Calculations on a freestanding sheet of W3MoTe7Se in Pm (2L) with PBE+D3(BJ) yield a density of states within about 0.2 eV of the Fermi level of 0.250 states/eV per atom.
With r²SCAN, we obtain for the CrB-type niobium monoboride(001) surface (4.7 Å slab) a density of states within about 0.2 eV of the Fermi level of 0.348 states/eV per atom.
Calculations on a (10-10) film of TaN (about 8 Å thick, with V for the outermost Ta) with PBEsol yield a density of states within about 0.2 eV of the Fermi level of 0.596 states/eV per atom, a spin polarisation near the Fermi level of 14.67 % and a largest spin moment on one atom of 0.903 μB.
Calculations on the intermetallic AlZr(11-20) surface in P-6m2 (9.2 Å slab) with vdW-DF yield a density of states within about 0.2 eV of the Fermi level of 0.797 states/eV per atom.
With r²SCAN, we obtain for the ordered Ga0.5Al0.5(10-10) surface in R-3m (10.0 Å slab) (remark: doubtful) a density of states within about 0.2 eV of the Fermi level of 0.385 states/eV per atom.
Calculations on the intermetallic AuSn2(001) surface in I4/mmm (19.4 Å slab) with LDA yield a density of states within about 0.2 eV of the Fermi level of 0.377 states/eV per atom.
Calculations on the (11-20) surface of Li2Zn in R3m (8.5 Å film) with PBE yield a density of states within about 0.2 eV of the Fermi level of 0.461 states/eV per atom.
With RPBE, we obtain for HfZrTiSe6 (hafnium zirconium titanium selenide) in R3 (remark: doubtful) a density of states within about 0.2 eV of the Fermi level of 0.134 states/eV per atom.